Simulation summary

## AlHf2Ti in P4/mmm
r2SCAN results
lowest optical phonon at the zone centre (negative if imaginary): 89.65 cm⁻¹

## MgRh5 in R32
HISS results
lowest optical phonon at the zone centre (negative if imaginary): -105.8 cm⁻¹